| formula | symmetry | case | theory | remark | result |
|---|---|---|---|---|---|
| TiTaMoRu | F-43m, #216 | neutral tantalum-on-titanium antisite defect (TaTi), 32 atoms/cell | r²SCAN | - | mean outward shift of the defect site's first shell of neighbours 0.006 Å; largest shift of a host atom 0.015 Å |
| Hf2MoPd | Fm-3m, #225 | neutral hafnium-on-molybdenum antisite defect (HfMo), 32 atoms/cell | r²SCAN | - | mean outward shift of the defect site's first shell of neighbours 0.071 Å; largest shift of a host atom 0.071 Å |
| Sc3Ru2In3 | P31m | neutral Sc vacancy, 24-atom cell | r²SCAN | - | mean outward shift of the defect site's first shell of neighbours -0.064 Å; largest shift of a host atom 0.299 Å |
| Si3Ge2Sn | P1, #1 | neutral missing germanium atom (VGe) (next to 2 Ge and 2 Si), 48 atoms/cell | r²SCAN | doubtful: a label or description may not fit the structure that was computed | mean outward shift of the defect site's first shell of neighbours -0.573 Å |
| SrMgPd5P2 | P4/mmm | neutral Mg-on-Sr antisite, 36-atom cell | r²SCAN | - | mean outward shift of the defect site's first shell of neighbours -0.052 Å; largest shift of a host atom 0.092 Å |
| Ag2GaAlSe4 | I-4, #82 | neutral silver-on-gallium antisite defect (AgGa), 32 atoms/cell | r²SCAN | - | mean outward shift of the defect site's first shell of neighbours 0.148 Å; largest shift of a host atom 0.178 Å |
| HfPd2In | P4/mmm, #123 | neutral hafnium-on-palladium antisite defect (HfPd), 32 atoms/cell | r²SCAN | - | mean outward shift of the defect site's first shell of neighbours 0.079 Å; largest shift of a host atom 0.208 Å |
| Ta10Ge5Si | F222, #22 | neutral missing tantalum atom (VTa) (11-fold site), 32 atoms/cell | r²SCAN | - | mean outward shift of the defect site's first shell of neighbours -0.047 Å; largest shift of a host atom 0.312 Å |